Crystal; Symmetry; System; Method; Remark; Result
hexagonal boron nitride; -; H_i center, under the most favourable growth conditions for the dopant, Δμ_H = -0.71 eV relative to the elemental phase; r2SCAN+rVV10 with HSE06 band edges; not checked against measurements; "formation energy at the VBM for charge state +1 -0.18 eV; formation energy at the VBM for charge state 0 3.27 eV; formation energy at the VBM for charge state -1 5.87 eV; energy of defect formation with the Fermi level at the gap centre 2.58 eV"
AlH(N(CH3)3) adsorbed on Al/Ni-terminated NiAl(110); -; -; rev-vdW-DF2; this method missed its lab check; E_f (vs. Al(s), CH4(g), NH3(g), H2(g)) 1.13 eV
amorphous InGaZnO4 of low density (5.53 g/cm³); -; "Ga atom (bonded to 4 O; 3.71 Å from the defect) at interstitial H (charge +1; as a hydroxyl; nearest metals Zn at 2.6 Å, In at 2.7 Å, In at 2.8 Å, Ga at 3.2 Å and Ga at 3.2 Å)"; HSE06 on r2SCAN geometries; "such values missed their lab check; a learned potential made the glass; includes a lasting rearrangement of the glass"; ⁷¹Ga C_Q 15.5 MHz
interstitial H near the interface of a-SiO2 on a-InGaZnO4 (interface model 2); -; depth of 0.6 Å in amorphous InGaZnO4 from interface 1, 1 O neighbor(s) in charge state +1, 1 In and 1 Zn neighbor(s) in charge state -1; HSE06; "one site in one model; shallow levels aren't counted; includes a wider rearrangement of the stack"; charge state stable throughout the band gap of amorphous InGaZnO4 1 e
AlMe2Cl adsorbed on fluorinated monoclinic HfO2(001), with 7.6 bridging F per nm²; -; molecular adsorption, coverage 0.95 nm⁻²; RPA+rSE@PBEsol//r2SCAN+rVV10; "not checked against measurements; one of several forms of this termination; counts from the monomer, though the vapour can be largely dimers; the surface is metastable, as it has a lower form"; adsorption energy, defined as E(adsorbate/surface) − E(surface) − E(free adsorbate) -2.12 eV
wet-etch step in which aqueous H3PO4 breaks the Ge-O bond of GeH(GeH3)2-OH (a cluster representing germanium); -; with 3 extra explicit water molecules and 1 M etchant, via an associative route; ωB97M-V/SMD//B3LYP-D4; "this method missed its lab check; no saddle was found, so a constrained structure stands in for it"; "Gibbs free energy change at 25 °C from the separated reactants to transition state 1 (Ge-O bond-forming step) 46.8 kJ/mol; relative free energy of TS2 at 25 °C (Ge-O cleavage, separated reactants taken as zero) 13.1 kJ/mol"
amorphous SiO2 film surface with an areal OH density of 4.1/nm²; -; reaction O-H* + Ru(PhEt)(Et-chd) → O-Ru(PhEt)(Et-chd·H)* (Ru(PhEt)(Et-chd) = (1-ethyl-1,4-cyclohexadiene)(ethylbenzene)ruthenium), 1.45 nm² of surface per supercell; HSE06-D3(BJ)//r2SCAN+rVV10; "r2SCAN+rVV10 missed its lab check on barriers; a higher saddle may lie on the way; a lower path may exist; an approximate top, which may be no true saddle; one patch of a glass that a learned potential made; the slab has a lower form"; transition-state level, with the zero of energy at the separated reactants -0.81 eV
ε-dititanium nitride; -; r2SCAN-optimized geometry; LAK + Boltzmann transport with a constant mean free path; "the same calculation in r2SCAN missed its lab check; so anisotropic that a polycrystal's value can lie far from the mean"; "apparent carrier conc. n_Hall at 295 K (from magnitude of avg. RH) 2.50 ×10²² cm⁻³; ratio of Hall mobility to mean free path (in nm) at 295 K 1.94 cm² V⁻¹ s⁻¹"
amorphous In-Ga-Zn oxide (In:Ga:Zn = 4:2:3); -; "O atom (bonded to 2 In and 1 Ga; 3.67 Å from the defect) at interstitial H (charge +1; as a hydroxyl; nearest metals Zn at 2.4 Å, Zn at 2.5 Å, Ga at 2.6 Å, In at 2.7 Å and In at 2.8 Å)"; HSE06 on r2SCAN geometries; "such values missed their lab check; a learned potential made the glass"; C_Q (e²qQ/h) of ¹⁷O 5.27 MHz
wolfram (W); Im-3m; isolated 0.67 nm thick (110) slab, slab of 3 atomic layers, ordered H adlayer (7 atoms/nm²) on the top surface; PBEsol on rescaled r2SCAN geometries; not checked against measurements; [E(slab + n H) − E(slab) − (n/2) E(H2)]/n without ZPE -0.95 eV
gas-phase dissociative electron attachment e⁻ + MoO2EtCl → MoO2Cl + C2H5⁻; -; -; B2GP-PLYP-D3(BJ)//ωB97X-D3(BJ); not checked against measurements; 0 K thermochemical threshold energy 3.30 eV
half-monolayer (2×1) phase of O in triply coordinated sites on Mo(110); -; Si atom (bonded to 2 C and 2 N, and to O of the surface) of intact adsorbed SiMe2(NMe2)2, coverage 0.89 × 10¹⁴ cm⁻²; r2SCAN ΔSCF on r2SCAN+rVV10 geometries; its lab check passed, but had no case like this; Si 2p3/2 BE (vs. EF, one-point calibration to experiment) 101.32 eV
hydroxylated monoclinic ZrO2(-111), with 4.5 bridging OH per nm², carrying the product of Mo(CO)6 → Mo(CO)5* + CO; -; H2 adsorbed, 1.33 nm² of surface per supercell; rev-vdW-DF2//r2SCAN+rVV10; not checked against measurements; ΔE_ads for the molecularly adsorbed state (negative = stable) -0.16 eV
amorphous Al2O3/bixbyite In2O3(001) heterostructure containing a near-interface W_In center with extra H; -; 6.6 Å inside the bixbyite In2O3 layer, measured from interface 1; TASK; "one site in one model; one charge is only metastable; the passivant doesn't stay bonded at the defect; the same calculation in HSE06 missed its lab check"; +3/+2 transition level above the VBM of bixbyite In2O3 2.80 eV
amorphous 2:1:1 indium-gallium-zinc oxide; -; "O atom (of a hydroxyl; neighbours In at 2.22 Å (which has 5 O), In at 2.30 Å (6 O), In at 2.45 Å (6 O); H at 0.986 Å; 0.99 Å from the defect) at interstitial H (charge +1; as a hydroxyl; nearest metals In at 2.6 Å, Ga at 2.6 Å, In at 2.6 Å, Ga at 2.6 Å and In at 2.9 Å), broadened by 1 eV, energy scale aligned to the experimental peak of ZnO"; r2SCAN with a full core hole; "such values missed their lab check; a learned potential made the glass; includes a lasting rearrangement of the glass"; "onset energy of the oxygen K-edge NEXAFS spectrum at the 0.25 Mb level 533.10 eV; O K-edge absorption centroid position in the 528–548 eV window 538.92 eV; energy position of peak 1 of 2 in the O K-edge X-ray absorption near-edge structure 535.1 eV; E_peak (O K-edge XAS, 2nd of 2 peaks) 538.1 eV"
H3PO4-assisted hydrolysis of the B–O bond in the B2O3 cluster model B(OH)2-OB(OH)2 in aqueous solution; -; with 3 extra explicit water molecules and 1 M etchant, via an associative route; ωB97M-V/C-PCM//B3LYP-D4; "this method missed its lab check; the change with temperature is unreliable"; "base-10 logarithm of the per-bond Eyring rate in s⁻¹ at 80 °C and an etchant concentration of 1 mol L⁻¹ 5.1; base-10 logarithm of the per-bond Eyring rate in s⁻¹ at 160 °C and an etchant concentration of 1 mol L⁻¹ 4.8"
Ga-Zn-O in the amorphous phase (Ga:Zn at. ratio 5:1); -; O atom (bonded to 3 Ga at 1.85 to 1.99 Å), pristine, quenched model 2; HSE06 on r2SCAN geometries; "such values missed their lab check; a learned potential made the glass"; C_Q (e²qQ/h) of ¹⁷O 5.43 MHz
niobium disilicide (NbSi2); P6_222; isolated [0001] wire in vacuum, 0.65 nm in diameter,, 15-atom Nb5Si10 repeat unit; r²SCAN; "this method missed its lab check on elements' work functions; partly reconstructed from the ideal cut"; Φ 4.55 eV
reaction Ru(cymene)(tmm)* → Ru(CH2C(CH)CH2)(cymene)* + H* on Ru(0001); -; cymene: p-cymene, tmm: trimethylenemethane; RPBE//rev-vdW-DF2; this method puts whole depositions too far uphill; energy change of the surface reaction, each species adsorbed on its own -2.88 eV
O⁺ fragment ion production via e⁻ + RhOBr → RhBr + O⁺ + 2e⁻ in the gas phase; -; -; r2SCAN-D4//ωB97X-D3(BJ); not checked against measurements; 0 K thermochemical threshold energy 17.97 eV
TiFe; Pm-3m; -; r2SCAN + Boltzmann transport with electron-phonon scattering; this method missed its lab check; "resistivity due to electron-phonon scattering at 295 K 6.86 μΩ-cm; carrier mean free path of the electrons at 295 K, as the ρλ product over the electron-phonon resistivity 31.6 nm"
O substituting for an inner N atom in freestanding single-layer WSi2N4; -; -; HSE06; "one charge is never the lowest in HSE06 (negative U); such values missed their lab check"; "(0/1+) charge transition level above the VBM 1.89 eV; (0/1+) charge transition level below the CBM 0.75 eV; vacuum-referenced (+1/0) charge transition level -3.59 eV; (1−/0) charge transition level above the VBM 1.84 eV; (1−/0) charge transition level below the CBM 0.79 eV; vacuum-referenced (0/-1) charge transition level -3.64 eV"
tetragonal BaTiO3 with a 180° domain wall parallel to (110); -; -0.5% epitaxial strain, polar axis along the film normal; r2SCAN+rVV10; "not checked against measurements; the cell's two walls may interact"; "DW energy 12.7 mJ/m²; Ea for one-step motion of the whole domain wall, per unit area 27.8 mJ/m²; lattice depinning field of the domain wall moving as a whole, 0 K 3.0 MV/cm"
H adsorbed on clean TiN(100), coverage 8.4 nm⁻²; -; removal of one surface atom as TiH(g), periodic surface cell, 0.71 nm² in area; RPBE//r2SCAN+rVV10; "not checked against measurements; a rebuilt layer, which a real surface needn't reach; an upper bound"; energy cost of removal at the easiest site found, with any ligands abstracted from the surface 6.70 eV